{"compound": "SrYCuS3", "space_group": "#62", "system": "T = 600 K", "method": "r2SCAN", "heat-carrier mean free path (median) [nm]": 8.8, "median speed of heat-carrying phonons [km/s]": 2.3, "median relaxation time of heat-carrying phonons [ps]": 4.0}
{"compound": "La3SnO6", "space_group": "#148", "method": "r2SCAN", "remark": "has imaginary modes", "most imaginary phonon frequency [cm^-1]": -119, "phonon cut-off frequency ν_max [cm^-1]": 584}
{"compound": "LiGaCl4", "space_group": "P21/c", "system": "electrons", "method": "r²SCAN+SOC", "Seebeck coefficient α for a doping density of 1e+18/cm³ at 900 K [μV/K]": -600, "Seebeck coefficient α for a doping density of 1e+19/cm³ at 900 K [μV/K]": -402, "Seebeck coefficient α for a doping density of 1e+20/cm³ at 900 K [μV/K]": -213, "Seebeck coefficient α for a doping density of 1e+21/cm³ at 900 K [μV/K]": -73}
{"compound": "BaAg2GeSeS3", "space_group": "#1", "method": "r²SCAN+rVV10", "remark": "without LO-TO splitting", "maximum zone-center phonon frequency (no LO-TO splitting) [cm^-1]": 387}
{"compound": "CuC2N3", "space_group": "#63", "system": "negative charge carriers (e⁻)", "method": "HSE06+SOC", "Seebeck coefficient α for a doping density of 1e+18/cm³ at 900 K [μV/K]": -608, "Seebeck coefficient α for a doping density of 1e+19/cm³ at 900 K [μV/K]": -411, "Seebeck coefficient α for a doping density of 1e+20/cm³ at 900 K [μV/K]": -221, "Seebeck coefficient α for a doping density of 1e+21/cm³ at 900 K [μV/K]": -80}
{"compound": "BiTeSe", "space_group": "#12", "system": "negative charge carriers (e⁻)", "method": "r²SCAN+SOC", "remark": "The undoped crystal's own electrons and holes change the coefficient by 10 μV/K or more up to 10¹⁹ per cm³ at 300 K, up to 10²⁰ at 600 K and up to 10²⁰ at 900 K, and the second set's often at heavier doping and lower temperature too. Those values, of which some even have their sign reversed, hang on the gap, and on giving electrons and holes the same relaxation time. r2SCAN usually makes a gap too narrow. HSE06 gives these bands a gap of 0.04 eV", "(PF/τ)_max (300 K) [×10¹⁰ W/(m K² s)]": 16, "(PF/τ)_max (600 K) [×10¹⁰ W/(m K² s)]": 34, "(PF/τ)_max (900 K) [×10¹⁰ W/(m K² s)]": 42}
{"compound": "PbSO4", "space_group": "Pnma", "system": "holes", "method": "HSE06+SOC", "Seebeck coefficient α for a doping density of 1e+18/cm³ at 900 K [μV/K]": 776, "Seebeck coefficient α for a doping density of 1e+19/cm³ at 900 K [μV/K]": 578, "Seebeck coefficient α for a doping density of 1e+20/cm³ at 900 K [μV/K]": 381, "Seebeck coefficient α for a doping density of 1e+21/cm³ at 900 K [μV/K]": 195}
{"compound": "SrCaSn", "space_group": "#62", "method": "r²SCAN+SOC", "remark": "The undoped crystal's own electrons and holes change the coefficient by 10 μV/K or more up to 10¹⁸ per cm³ at 600 K and up to 10¹⁹ at 900 K, and the second set's often at heavier doping and lower temperature too. Those values, of which some even have their sign reversed, hang on the gap, and on giving electrons and holes the same relaxation time. r2SCAN usually makes a gap too narrow. HSE06 gives these bands a gap of 0.64 eV", "Seebeck tensor component S_cc at room temperature without doping [μV/K]": -603, "Seebeck tensor component S_cc at 600 K without doping [μV/K]": -468, "Seebeck tensor component S_cc at 900 K without doping [μV/K]": -409}
{"compound": "Lu3(SeO3)4F", "space_group": "#173", "system": "T = 600 K", "method": "r2SCAN", "frequency below which phonons contribute 50% of κ_L [cm^-1]": 38, "frequency below which phonons contribute 90% of κ_L [cm^-1]": 138}
{"compound": "Ca6Al7O16", "space_group": "I-43d", "system": "at 300 K", "method": "r2SCAN", "heat-carrier mean free path (median) [nm]": 82, "median speed of heat-carrying phonons [km/s]": 4.3, "median relaxation time of heat-carrying phonons [ps]": 12}
{"compound": "CoSi3P3", "space_group": "#4", "method": "r2SCAN", "c_V(298 K) [J/(g K)]": 0.595}
{"compound": "Ba3Ge2B6O16", "space_group": "P-1", "method": "r2SCAN", "electronic contribution to the dielectric constant": 2.99, "ε_0 − ε_∞": 6.02, "refractive index (RI)": 1.73, "double refraction": 0.044, "normal-incidence reflectivity from ε_∞": 0.071, "α_el [Å³ per formula unit]": 30.6}
{"compound": "FeC4O4·2H2O", "space_group": "R-3", "method": "r²SCAN+U+rVV10 and HSE06", "electronic contribution to the dielectric constant": 2.58, "ε_0 − ε_∞": 1.64, "refractive index (RI)": 1.61, "double refraction": 0.008, "normal-incidence reflectivity from ε_∞": 0.054, "α_el [Å³ per formula unit]": 15.0}
{"compound": "BiAuO3", "space_group": "#57", "system": "T = 300 K", "method": "r2SCAN", "median speed of heat-carrying phonons along the lowest-κ direction [km/s]": 1.2, "τ_median of heat carriers along the axis of smallest κ [ps]": 4.4}
{"compound": "K8SnSb4", "space_group": "#227", "method": "r²SCAN and r²SCAN+rVV10", "ω_LO,max [cm^-1]": 167}
{"compound": "Gd2CuO4", "space_group": "Cmce", "system": "at 300 K", "method": "r2SCAN", "frequency at 50% cumulative lattice thermal conductivity for 100 nm grains [cm^-1]": 80, "frequency at 90% cumulative lattice thermal conductivity for 100 nm grains [cm^-1]": 409}
{"compound": "TlBi2Cl7", "space_group": "P-1", "method": "r²SCAN+rVV10", "average phonon frequency of the Tl atoms [cm^-1]": 35, "average phonon frequency of the Bi atoms [cm^-1]": 81, "average phonon frequency of the Cl atoms [cm^-1]": 150}
{"compound": "BaY2S4", "space_group": "#63", "method": "r²SCAN+rVV10", "average on-site harmonic force constant for barium [N/m]": 82, "average on-site harmonic force constant for yttrium [N/m]": 137, "average on-site harmonic force constant for sulfur [N/m]": 100}
{"compound": "TlPt2Se3", "space_group": "P-3m1", "system": "Pt 4f7/2 core level", "method": "HSE06", "E_B measured from E_VBM [eV]": 70.88}
{"compound": "TlHoS2", "space_group": "#166", "method": "r²SCAN+rVV10 and r²SCAN", "electron Fröhlich coupling constant": 2.45, "polaron binding energy for electrons [meV]": 72, "electron effective mass including polaronic renormalisation [m_e]": 1.8, "Fröhlich electron-phonon coupling parameter for holes": 1.42, "polaron binding energy for holes [meV]": 41, "polaron-renormalized hole effective mass [m_e]": 0.46}
{"compound": "cubic antiperovskite Sr3PN", "system": "negative charge carriers (e⁻)", "method": "HSE06+SOC", "Seebeck coefficient α for a doping density of 1e+18/cm³ at room temperature [μV/K]": -427, "Seebeck coefficient α for a doping density of 1e+19/cm³ at room temperature [μV/K]": -235, "Seebeck coefficient α for a doping density of 1e+20/cm³ at room temperature [μV/K]": -84, "Seebeck coefficient α for a doping density of 1e+21/cm³ at room temperature [μV/K]": -25}
{"compound": "In3GaSb4", "space_group": "I-42m", "method": "r²SCAN+rVV10", "root-mean-square displacement of In along one axis at 0 K [Å]": 0.043, "root-mean-square displacement of Ga along one axis at 0 K [Å]": 0.047, "root-mean-square displacement of Sb along one axis at 0 K [Å]": 0.040}
{"compound": "RbVOF3", "space_group": "#55", "method": "r²SCAN+U and HSE06", "electronic contribution to the dielectric constant": 2.29, "ε_0 − ε_∞": 4.17, "refractive index (RI)": 1.51, "double refraction": 0.040, "normal-incidence reflectivity from ε_∞": 0.042, "α_el [Å³ per formula unit]": 6.92}
{"compound": "LiYMo2O8", "space_group": "P-1", "system": "electrons", "method": "r²SCAN+SOC", "remark": "The electrons are so heavy that they may hop rather than move in bands, which the calculation assumes", "Seebeck coefficient α for a doping density of 1e+18/cm³ at 900 K [μV/K]": -839, "Seebeck coefficient α for a doping density of 1e+19/cm³ at 900 K [μV/K]": -641, "Seebeck coefficient α for a doping density of 1e+20/cm³ at 900 K [μV/K]": -442, "Seebeck coefficient α for a doping density of 1e+21/cm³ at 900 K [μV/K]": -241}